Simulation summary

4-formula-unit perovskite SrTiO$_3$ cell containing 1 Zn and 2 Nb in place of Ti atoms, lowest arrangement found, stress-free, space group P1, pseudocubic axes a ≤ b ≤ c by PBEsol on r2SCAN+rVV10 geometries (remark: not checked against measurements) -> average titanium Born charge along a 6.78 e, mean Born charge of titanium in the b direction 6.62 e, mean cc component of the Born effective charge tensor of Ti 6.49 e, average zinc Born charge along a 2.96 e, mean Born charge of zinc in the b direction 2.94 e, mean cc component of the Born effective charge tensor of Zn 2.95 e
a-InGaZnO (In:Ga:Zn = 1:1:4), O atom (bonded to 3 Zn at 1.86 to 1.88 Å), defect-free, quenched sample 2 by r2SCAN with semicore states (remark: such values missed their lab check; a learned potential made the glass) -> C_Q (e²qQ/h) of ¹⁷O 4.61 MHz
gas-phase ion-pair formation e⁻ + dmae → CH2NMe2⁻ + HCHO⁺ + e⁻, parent molecule: 2-dimethylaminoethoxyl radical by CCSD(T)//ωB97X-D3(BJ) (remark: not checked against measurements) -> thermodynamic energy threshold E$_{thr}$ at 0 K 11.19 eV
gas-phase dissociative electron attachment e⁻ + ZrCpF2 → ZrF2 + Cp⁻ by B2GP-PLYP-D3(BJ)//ωB97X-D3(BJ) (remark: not checked against measurements; a ground state's spin is unsure) -> thermodynamic energy threshold E$_{thr}$ at 0 K 2.97 eV